First-principles data

compound	space group	system	functional	result
hexagonal NiSc₅	P6₃/mmc	-	PBEsol+DMFT	largest lasting magnetic moment of any d shell in the paramagnetic regime 0.030 Bohr magnetons; max. d-shell μ_inst 1.010 Bohr magnetons; effective mass enhancement 1.009
rhombohedral MnSb₄Se₈	R3̄m	(0001) plane strained biaxially by +1.6%	PBEsol+DMFT	largest lasting magnetic moment of any d shell in the paramagnetic regime 4.093 Bohr magnetons; max. d-shell μ_inst 4.179 Bohr magnetons